[RPBE] PrCo₂As₂ (I4/mmm), compare: mixture (remark: 4f moments left out): maximum local magnetic moment (RPBE) = 0.83 μB
[RPBE] NdTm₄OsTe₄ (Cm), compare: mixture (remark: 4f moments left out): maximum local magnetic moment (RPBE) = 0.02 μB